Computed values

We ran SevenNet-l3i5+D3(BJ) (machine-learned potential) on CaSb2S4 in #166 and found that its arithmetic mean of the Voigt and Reuss shear moduli is 23.73 GPa, its Hill-averaged Young's modulus is 60.96 GPa, its stiffness matrix element C11 is 89.36 GPa, its stiffness matrix element C12 is 33.48 GPa, its stiffness matrix element C13 is 33.18 GPa and its stiffness matrix element C33 is 56.26 GPa.

We ran SevenNet-0 (machine-learned potential) on Cd2Hg3SSeTe3 in Cm and found that its arithmetic mean of the Voigt and Reuss shear moduli is 9.16 GPa, its Hill-averaged Young's modulus is 25.28 GPa, its ω_max(Γ) of the simulation cell is 230.8 cm⁻¹, its mixing energy relative to Cd5SSeTe3 and Hg5SSeTe3 in the Cm structure is -1.985 meV atom⁻¹, its Poisson's ratio (Voigt–Reuss–Hill average) is 0.380 and its longitudinal sound speed in the polycrystalline material is 2.675 km/s.

We ran PET-OMAD-S (machine-learned potential) on intermetallic Nb3Cu in #65 and found that its arithmetic mean of the Voigt and Reuss shear moduli is 38.65 GPa, its Hill-averaged Young's modulus is 106.9 GPa, its Poisson's ratio (Voigt–Reuss–Hill average) is 0.383, its longitudinal sound speed in the polycrystalline material is 4.814 km/s, its transverse elastic wave velocity in the polycrystal is 2.094 km/s and its Debye temperature Θ_D from the average sound velocity is 278.7 K.

We ran PET-OMat-S+D3(BJ) (machine-learned potential) on the indium gallium aluminum arsenide In3Ga2Al2As7 in #160 and found that its arithmetic mean of the Voigt and Reuss shear moduli is 29.88 GPa, its Hill-averaged Young's modulus is 77.15 GPa, its stiffness matrix element C11 is 106.3 GPa, its stiffness matrix element C12 is 41.29 GPa, its stiffness matrix element C13 is 34.45 GPa and its stiffness matrix element C33 is 120.9 GPa.

We ran MACE-MPA-0 (machine-learned potential) on the zirconium molybdenum silicide Zr3MoSi2 in #42 and found that its arithmetic mean of the Voigt and Reuss shear moduli is 76.82 GPa, its Hill-averaged Young's modulus is 194.2 GPa, its Poisson's ratio (Voigt–Reuss–Hill average) is 0.264, its longitudinal sound speed in the polycrystalline material is 6.020 km/s, its transverse elastic wave velocity in the polycrystal is 3.409 km/s and its Debye temperature Θ_D from the average sound velocity is 432.1 K.

When Hg7Se5Te2 in #160 is calculated with GGA-PBEsol, the arithmetic mean of the Voigt and Reuss shear moduli is 13.83 GPa, the Hill-averaged Young's modulus is 37.85 GPa, the stiffness matrix element C11 is 71.26 GPa, the stiffness matrix element C12 is 38.39 GPa, the stiffness matrix element C13 is 33.87 GPa and the stiffness matrix element C33 is 77.39 GPa.

We ran HSEsol on intermetallic Mo2Pt3Ni in #187 and found that its arithmetic mean of the Voigt and Reuss shear moduli is 44.56 GPa, its Hill-averaged Young's modulus is 127.2 GPa, its stiffness matrix element C11 is 342.8 GPa, its stiffness matrix element C12 is 329.4 GPa, its stiffness matrix element C13 is 184.8 GPa and its stiffness matrix element C33 is 525.5 GPa.

When the calcium silver telluride CaAg2Te2 in #164 is calculated with vdW-DF3-opt2, the arithmetic mean of the Voigt and Reuss shear moduli is 14.94 GPa, the Hill-averaged Young's modulus is 40.58 GPa, the stiffness matrix element C11 is 71.19 GPa, the stiffness matrix element C12 is 38.82 GPa and the stiffness matrix element C13 is 34.64 GPa.

When the magnesium strontium tungsten oxide Mg2SrWO6 in #12 is calculated with PET-MAD-S 1.6 (machine-learned potential), the arithmetic mean of the Voigt and Reuss shear moduli is 56.48 GPa, the Hill-averaged Young's modulus is 148.2 GPa, the Poisson's ratio (Voigt–Reuss–Hill average) is 0.312, the longitudinal sound speed in the polycrystalline material is 6.300 km/s, the transverse elastic wave velocity in the polycrystal is 3.290 km/s and the Debye temperature Θ_D from the average sound velocity is 463.2 K.

We ran MACE-MPA-0 (machine-learned potential) on the zinc hafnium oxide ZnHfO3 in #161 (remark: doubtful) and found that its arithmetic mean of the Voigt and Reuss shear moduli is 86.79 GPa, its Hill-averaged Young's modulus is 225.4 GPa, its Poisson's ratio (Voigt–Reuss–Hill average) is 0.299, its longitudinal sound speed in the polycrystalline material is 6.134 km/s, its transverse elastic wave velocity in the polycrystal is 3.287 km/s and its Debye temperature Θ_D from the average sound velocity is 476.5 K.

When the indium bismuth antimonide In4BiSb3 in #215 is calculated with GGA-PBEsol, the arithmetic mean of the Voigt and Reuss shear moduli is 18.77 GPa, the Hill-averaged Young's modulus is 48.82 GPa, the ω_max(Γ) of the simulation cell is 169.0 cm⁻¹, the mixing energy relative to InSb and InBi in the F-43m structure is 3.712 meV atom⁻¹, the Poisson's ratio (Voigt–Reuss–Hill average) is 0.300 and the longitudinal sound speed in the polycrystalline material is 3.297 km/s.

When the sodium lithium indium oxide NaLiIn2O4 in #82 is calculated with MACE-MPA-0 (machine-learned potential), the arithmetic mean of the Voigt and Reuss shear moduli is 22.56 GPa, the Hill-averaged Young's modulus is 60.28 GPa, the ω_max(Γ) of the simulation cell is 568.9 cm⁻¹, the Poisson's ratio (Voigt–Reuss–Hill average) is 0.336, the longitudinal sound speed in the polycrystalline material is 4.511 km/s and the transverse elastic wave velocity in the polycrystal is 2.243 km/s.